orthorhombic Ta2Zr2O9 [No. 65] / DFT-HSE06 / volume: 14.0 Å³ per atom
tetragonal SnIn2ZnAs4 [No. 82] / r²SCAN+rVV10 / volume: 26.5 Å³ per atom
Zn3NiTi2O9 [P3c1] / DFT-r2SCAN / volume: 9.8 Å³ per atom
tetragonal AlZn2Pt4Ti [No. 123] / DFT-PBEsol / volume: 14.3 Å³ per atom
cubic Hf6Li2CON6 [No. 225] / DFT-r2SCAN / volume: 11.2 Å³ per atom
Sr3MoO6 [P21/c] / DFT-r2SCAN / volume: 14.7 Å³ per atom
triclinic SnCdP8 [No. 2] / r²SCANh / volume: 22.0 Å³ per atom
CdAu2SiTe4 [I-42m] / HSE06+D3 / volume: 29.3 Å³ per atom
tetragonal Pt2PbS3 [No. 92] / DFT-r2SCAN / volume: 23.4 Å³ per atom
hexagonal CuY2Si3 [No. 187] / DFT-r2SCAN / volume: 18.7 Å³ per atom
monoclinic Ca3Hf2Ge2Mo3O20 [No. 15] / DFT-HSE06 / volume: 11.8 Å³ per atom
PtSi2As2 [P21/c] / r²SCAN+rVV10 / volume: 18.2 Å³ per atom
MoON [P21/m] / DFT-r2SCAN / volume: 12.6 Å³ per atom
tetragonal VNb2O3 [No. 123], no spin / r²SCAN+U / volume: 11.7 Å³ per atom
orthorhombic CrV5Ta4Ge2 [No. 38] / DFT-r2SCAN / volume: 14.8 Å³ per atom
monoclinic Al3CsTe5 [No. 14] / r²SCAN+rVV10 / volume: 36.8 Å³ per atom